Computed values

1. CaPd4As3 (P4/mmm): r²SCAN N(EF) 0.45 per eV per atom